DFT results

Within r2SCAN, HfTi₃C₂As₂ (space group P3m1, #156) is found to have a mean ε2 over 800–2500 nm (interband only, no Drude term) of 19.
Within r2SCAN, AgAu₂ intermetallic (space group P3̄m1, #164) is found to have a mean ε2 over 800–2500 nm (interband only, no Drude term) of 18.
Within r2SCAN, lanthanum ruthenium silicide (La₂Ru₂Si) (space group C2/c, #15) is found to have a mean ε2 over 800–2500 nm (interband only, no Drude term) of 31.
ZrNiIn intermetallic (space group P6̄2m, #189) was studied in r2SCAN, where its mean ε2 over 800–2500 nm (interband only, no Drude term) equals 27.
Zr₃Ir₂Sn₃ intermetallic (space group P6̄2m, #189) was studied in r2SCAN, where its mean ε2 over 800–2500 nm (interband only, no Drude term) equals 43.
tantalum selenide (Ta₅Se₂) (space group I4/mmm, #139) was studied in r2SCAN+rVV10, where its mean ε2 over 800–2500 nm (interband only, no Drude term) equals 27.
Within r2SCAN, strontium zirconium rhodium antimonide (Sr₂ZrRh₄Sb₃) (space group P4̄m2, #115) is found to have a mean ε2 over 800–2500 nm (interband only, no Drude term) of 24.
Pd₂ZrGa intermetallic (space group Pmmn, #59) was studied in r2SCAN, where its mean ε2 over 800–2500 nm (interband only, no Drude term) equals 26.
Within r2SCAN, Fe₂PdPt intermetallic (space group Cmmm, #65) is found to have a mean ε2 over 800–2500 nm (interband only, no Drude term) of 21.
scandium titanium nickel silicide (ScTiNiSi₂) (space group C2/m, #12) was studied in r2SCAN, where its mean ε2 over 800–2500 nm (interband only, no Drude term) equals 30.
Within r2SCAN, Cu₃Ag intermetallic (space group Pmmm, #47) is found to have a mean ε2 over 800–2500 nm (interband only, no Drude term) of 6.6.
TiNi₂Ga₂ intermetallic (space group Pmmn, #59) was studied in r2SCAN, where its mean ε2 over 800–2500 nm (interband only, no Drude term) equals 31.